Calculated properties

According to vdW-DF2, a neutral vacancy on the Al sublattice (V$_{Al}$) in cubic Ni$_{3}$CuAl$_{4}$ in Im$\bar{3}$m (32-atom host supercell) has an average DOS within approximately ±0.4 eV of the Fermi level of 0.372 states/eV per atom.

At the DFT-r2SCAN level, a (11$\bar{2}$0)-oriented trigonal WCoNi$_{2}$Si$_{5}$ surface in P3m1 (thickness t = 5.6 Å) shows an average nearest-neighbour interatomic distance of 2.262 Å, a geometric slab thickness excluding atomic radii of 4.197 Å and a shortest interatomic distance d$_{min}$ of 2.134 Å.

According to DFT-PBEsol, a (110)-oriented tetragonal Mg$_{5}$Au$_{4}$Ge surface in P4/mmm (thickness t = 9.2 Å) has a γ$_{surf}$ of 0.9 J/m^2.

At the DFT-HSE06 level, a sheet of monoclinic Sn$_{3}$Se$_{3}$S in P2$_{1}$/m (2-layer slab) shows a computed direct gap E$_{g}$,dir of 0.721 eV.